Computed values

The (100) surface of AuCuIn4 in I422 (6.8 Å film) was studied in PET-MAD-S 1.6 (machine-learned potential), where its surface energy γ equals 0.56 J/m2.

Within PBEsol, a two-dimensional (2D) nanosheet of Sn2Ge2P2IBr (remark: doubtful) is found to have an E_vac − E_CBM of 4.35 eV.

The (001) surface of ZrSi2 in Cmcm (7.3 Å film) was studied in r²SCAN, where its density of electronic states g(E) within roughly 0.2 eV on either side of the Fermi level equals 0.363 states/eV per atom.

monoclinic InGaScAlO6 in Cm was studied in MACE-MPA-0 (machine-learned potential), where its formation energy equals -2.64 eV atom⁻¹.

Within SCAN, a (10-10)-oriented wurtzite magnesium telluride surface (15.8 Å film) is found to have a computed bandgap of 2.98 eV. Measurements on bulk MgTe (β, wurtzite, P63mc) find a band gap of 3.49 eV (direct).

Within PBE+D3(BJ), a (110)-oriented gallium arsenide surface (22.0 Å film) is found to have an E_vac − E_CBM of 4.12 eV. Experimentally, the (110) surface of GaAs (F-43m) has an electron affinity of 4.05 eV (single crystal, (110) face, cleaved surface).

Within PBEsol, the (001) surface of SnGe in Pmma (6.2 Å film, hydrogen-capped) is found to have a surface formation energy with respect to the bulk and H2 molecules of 0.763 J/m2.

Within SevenNet-l3i5 (machine-learned potential), a neutral N vacancy (site 4 of 6) in monoclinic GaAlN2 in Cm (24-atom cell, from the pure elements) is found to have a defect formation energy of 5.28 eV.

Within RPBE, a (110)-oriented tetragonal zirconium silicate surface in I4_1/amd (4.7 Å film) is found to have an E_vac − E_CBM of 3.75 eV.

trigonal SrGeMoO6 in P312 was studied in PBE (remark: without LO-TO splitting), where its maximum zone-center phonon frequency (no LO-TO splitting) equals 732 cm-1.

Within PBEsol, a sheet of PtS2 (under +2% of biaxial strain in its plane) is found to have a lattice parameter along the a axis of 3.605 Å and a thickness excluding van der Waals radii of 2.351 Å.

A neutral Cu interstitial defect in rhombohedral lithium chloride in R-3m (under +1% of biaxial strain in the (111) plane, 32-atom cell) was studied in RPBE, where its net spin magnetisation per cell equals 1 μB and its highest spin magnetic moment among all atomic sites equals 0.175 μB.

Within PBEsol, 3R-NbS2 in R3m is found to have a density of electronic states g(E) within roughly 0.2 eV on either side of the Fermi level of 0.851 states/eV per atom and a ⟨vF⟩ of 2.559 10⁵ m/s.

Within LAK, Au substituting for Cu (site 1 of 3) in AgCu5Sn2 in Amm2 (20% Au) is found to have a density of electronic states g(E) within roughly 0.4 eV on either side of the Fermi level of 0.250 states/eV per atom.

a (100)-oriented tetragonal ZrCuSiP surface in P4/nmm (3.6 Å film) was studied in WC, where its electron work function equals 4.53 eV.

The (001) surface of Ag in Fm-3m (8.1 Å film) was studied in PBE, where its density of electronic states g(E) within roughly 0.2 eV on either side of the Fermi level equals 0.252 states/eV per atom.